DFT results

tetragonal LaAu2Zn2B [P4/mmm] by MACE-MPA-0 (machine-learned potential) => volume 18 Å³ per atom
TiPt6Pd [P4/mmm], +2% biaxial strain in the (001) plane by HSE06 => lowest ω_opt(Γ) (< 0 if imaginary) 87.85 1/cm
trigonal Na2InScS4 [P-3m1] by HSE06 => computed energy band gap 2.8 eV
tetragonal Ag2Zn [I4/mmm], -1.2% biaxial strain in the (100) plane by HSE06 (remark: without LO-TO splitting) => highest Γ-point phonon frequency 161 1/cm
Sr3CaSe8 [P2] by HSE06 => avg. distance from Sr to its 8 NNs 3.191 Å, avg. distance from Ca to its 8 NNs 3.107 Å
Ba2AgMg [Amm2] by HSE06 => formation enthalpy -0.1 eV/atom
orthorhombic Nb5Ag [Cmmm], +3% uniaxial strain along [100], other dimensions held by HSE06 => computed energy band gap 0.0 eV
orthorhombic Ca4Au4AsP3 [Imm2] by HSE06 => volume 21 Å³ per atom
triclinic SnPbGeCSi8 [P1] by LDA (remark: doubtful: it includes the strain energy of another functional's geometry) => mixing energy relative to SnPbGe2Si8 and SnPbC2Si8 in the P1 structure 23.87 meV per atom
tetragonal KAgBr2 [P4/nmm] by mBEEF => volume 34 Å³ per atom
orthorhombic Y2AgSi [Amm2] by HSE03 => computed energy band gap 0.0 eV
Nb2Ru [Fmmm] by rev-vdW-DF2 => computed energy band gap 0.0 eV
tetragonal Sc2CrAuC [P4/mmm], at 4 GPa by PBEsol => lowest ω_opt(Γ) (< 0 if imaginary) 98.61 1/cm
tetragonal AlSb [P42/mnm] by TM => computed smallest direct gap 0.997 eV; vs lab value: AlSb (zincblende, F-43m): smallest direct gap 2.22 eV
YAuAg [Cmcm] by r²SCAN => resistivity ρ at 300 K 22 micro-ohm cm
Zr3Au6Fe2Co [C2/m] by HSE06 => lowest ω_opt(Γ) (< 0 if imaginary) 50.64 1/cm
trigonal NaRhSe2 [P-3m1] by PBEsol => K0 60 GPa
tetragonal FePtP [P4/nmm] by PBEsol => formation enthalpy -0.5 eV/atom
monoclinic Hf3TaS6Te2 [C2/m] by optB88-vdW => volume 24 Å³ per atom
cubic SrAg5 [F-43m], at 0.5 GPa by LDA (remark: without LO-TO splitting) => highest Γ-point phonon frequency 265 1/cm
triclinic Ba2TlInBr5Cl [P1] by r²SCAN => volume 42 Å³ per atom
PdInSn [Cmmm] by PBEsol => formation enthalpy -0.4 eV/atom
V2Os [P-3m1] by HSE06 => N(E) within ~0.2 eV of EF 0.331 states/eV per atom, polycrystalline shear modulus in the Voigt-Reuss-Hill approximation 151.5 GPa, Hill-averaged Young's modulus 388.5 GPa, C11 490.6 GPa, C12 187.4 GPa, C13 212.6 GPa
orthorhombic TiAlNb2O8 [C222] by vdW-DF2 => formation enthalpy -3.1 eV/atom